formula; symmetry; system; method; result
Cu2Al2SeS3; C2; -; DD-r2SCANH with spin-orbit coupling; computed VBM–CBM gap 3.21 eV
Li2FeTiO4; Cm; -; r2SCAN+U; "density ρ 4.09 g/cm^3; formation energy with respect to competing phases 39 meV per atom"
cubic La₂Pd₂O₇ (lanthanum palladium oxide); Fd-3m, No. 227; (211) facet; r2SCAN+rVV10; work function φ 4.99 eV
triclinic Ca₃V₁₀O₂₅ (calcium vanadium oxide); P1, No. 1; -; r2SCAN+U; average volume per atom 12.6 A^3/atom